Compound, Space group, Case, Method, Result
4H-zinc(II) sulfide, P6_3mc, uniaxial strain ε = +1.2% along [11-20], PET-OMat-S (machine-learned potential), "energy relative to the unstrained structure 0.859 meV atom⁻¹; uniaxial stress (+ tensile, − compressive) 1.122 GPa"
Mg2HfZrN4, P2/m, +3.6% equibiaxial strain in (010), DFT-r2SCAN, energy relative to the unstrained structure 38.36 meV atom⁻¹; average in-plane stress (tensile positive) 14.47 GPa
SnPbGe3Si3, Pm, -2% equibiaxial strain in (001), DFT-HSE06, energy relative to the unstrained structure 9.872 meV atom⁻¹; average in-plane stress (tensile positive) -3.201 GPa
rutile GeO2, P42/mnm, -1.5% biaxial strain in the (110) plane, DFT-r2SCAN, energy relative to the unstrained structure 9.583 meV atom⁻¹; average in-plane stress (tensile positive) -11.36 GPa
Cs2LiTlCl6, Fm-3m, +0.5% equibiaxial strain in (001), AM05, energy relative to the unstrained structure 0.079 meV atom⁻¹; average in-plane stress (tensile positive) 0.115 GPa
CdMg4S4Se, I-4m2, -1.5% equibiaxial strain in (110), PBEsol+D3, energy relative to the unstrained structure 1.562 meV atom⁻¹; average in-plane stress (tensile positive) -0.743 GPa
Be2Mg2Se3Te, R3m, "+2% uniaxial strain along [1-100], other dimensions held", DFT (LDA), "energy relative to the unstrained structure 2.302 meV atom⁻¹; uniaxial stress (+ tensile, − compressive) 1.661 GPa"
Tl2Ga2Se3Te, R3m, +0.8% equibiaxial strain in (0001), r2SCAN+D3(BJ), energy relative to the unstrained structure 0.940 meV atom⁻¹; average in-plane stress (tensile positive) 0.636 GPa
Sr2Mg3O5, Immm, "uniaxial [001] strain of +1.6%, laterally clamped", SevenNet-l3i5+D3(BJ) (machine-learned potential), "energy relative to the unstrained structure 2.241 meV atom⁻¹; uniaxial stress (+ tensile, − compressive) 3.376 GPa"
YSc2InN4, Pmm2, "+2% (010) biaxial strain, out-of-plane dimension fixed", DFT-PBEsol, energy relative to the unstrained structure 12.51 meV atom⁻¹; average in-plane stress (tensile positive) 7.930 GPa
CsAg2RhF6, R-3, uniaxial strain ε = +0.8% along [11-20], DFT-PBEsol, "energy relative to the unstrained structure 0.094 meV atom⁻¹; uniaxial stress (+ tensile, − compressive) 0.218 GPa"
strontium selenate (SrSeO4), I4_1/a, -1.5% equibiaxial strain in (001), DFT (LDA), energy relative to the unstrained structure 3.607 meV atom⁻¹; average in-plane stress (tensile positive) -2.636 GPa
chalcopyrite AgInSe2, I-42d, -1.5% uniaxial strain along [110], DFT-r2SCAN, "energy relative to the unstrained structure 0.789 meV atom⁻¹; uniaxial stress (+ tensile, − compressive) -0.598 GPa"
Si4C3Ge, I-42m, uniaxial strain ε = +1% along [110], DFT-r2SCAN, "energy relative to the unstrained structure 1.313 meV atom⁻¹; uniaxial stress (+ tensile, − compressive) 3.386 GPa"
Ga2AsSb, P3m1, "+2.4% uniaxial strain along [11-20], other dimensions held", DFT-r2SCAN, "energy relative to the unstrained structure 4.831 meV atom⁻¹; uniaxial stress (+ tensile, − compressive) 2.488 GPa"
BeCd2Te3, P3m1, +1.2% equibiaxial strain in (0001), SevenNet-0+D3(BJ) (machine-learned potential), energy relative to the unstrained structure 1.844 meV atom⁻¹; average in-plane stress (tensile positive) 0.820 GPa